Computed values

| formula | space group | case | theory | result |
|---|---|---|---|---|
| YBO2Se | Cmc21, no. 36 | V_{Y} defect, growth conditions most conducive to defect formation | r²SCAN with HSE06 band edges | energy of defect formation with the Fermi level at the gap centre 2.43 eV |
| Na3SiSe4 | P21/c, no. 14 | N_{Se} defect, crystallographic site 4e at (0.48, 0.15, 0.22), synthesis conditions most favoring the defect | r²SCAN+rVV10 with HSE06 band edges | energy of defect formation with the Fermi level at the gap centre 2.74 eV |
| ZnAl2GeN4 | I-42m, no. 121 | - | r²SCAN with HSE06 band edges | p-type Fermi-level pinning energy relative to the valence band maximum 2.06 eV; n-type Fermi-level limit below the conduction band edge 1.15 eV |
| ZrRh (010) surface | Cmcm, no. 63 | terminated by Rh over Zr | r²SCAN | outward shift δz of outer Rh atoms with respect to mid-slab -0.37 Å |
| CrB-type CaSi | Cmcm | (010) surface, ending in Ca over Si | r²SCAN | directionally averaged tensile surface stress 0.8 N/m |
| Sr2MgGe2O7 | P-421m, no. 113 | N_{O} defect, growth environment most conducive to this defect, lattice site 2c (0, 0.5, 0.82) | r²SCAN with HSE06 band edges | energy of defect formation with the Fermi level at the gap centre 2.62 eV |
| V2Ru3Zn (101) surface | P4/mmm, no. 123 | terminated by VRu over RuZn | r²SCAN | surface energy 2.9 J m-2 |
| chalcopyrite zinc germanium arsenide | - | Li_{Zn} defect | HSE | (0/-) level relative to the valence band maximum 0.01 eV; (0/-) level's depth below the conduction band minimum 1.02 eV |